crystal; symmetry; method; remark; ΔE_f [eV/atom]
STe3Zn4; No. 156; PBEsol+D3(BJ); -; -0.4
AlMgPt2; No. 123; r²SCAN; -; -1.0
Se6TiZr2; No. 12; r²SCAN+rVV10; -; -1.5
AuGa3Sc3Si2; No. 189; LAK; -; -0.6
Al2As5BGa2; No. 160; PET-OMAD-S (machine-learned potential); -; -0.2
AgBa4Li3P4; No. 44; AM05; doubtful: it includes the strain energy of another functional's geometry; -0.9
InSZr2; No. 160; r²SCAN+rVV10; -; -1.1
Ge2H6KNa; No. 6; r²SCAN+D3(BJ); doubtful: it includes the strain energy of another functional's geometry; -0.1
Al2Fe3Si; No. 164; PBEsol; -; -0.5
Ir3S8; R-3; r²SCAN+rVV10; doubtful: it includes the strain energy of another functional's geometry; -0.5
Na2NiO2; No. 166; r²SCAN; -; -1.1
Al3MoSc2; No. 166; r²SCAN; -; -0.5
Ti2CoIr3; R-3m; PBEsol; -; -0.4
Cd2GaIn3O8; No. 166; optB88-vdW; doubtful: it includes the strain energy of another functional's geometry; -1.7
Li2InGaS3Se; P1; r²SCAN; -; -1.1
AgBr3Pb; No. 6; r²SCAN; -; -0.9
Mo3Nb3Pt2; No. 155; PBEsol; -; -0.3
Al2InNP2; No. 119; MACE-MPA-0 (machine-learned potential); -; -0.5
MgPtPdSn; Pmmm; MACE-MPA-0 (machine-learned potential); -; -0.6
AgAlPdPt; No. 139; HSE06; -; -0.8
Zr2CrN; R-3m; r²SCAN; -; -0.7
beta-O7Si2Y2; No. 12; r²SCAN; -; -3.5
Ge2SSn2Te3; No. 6; r²SCAN+rVV10; -; -0.2
NiRuZn2; No. 123; BLYP; -; 0.0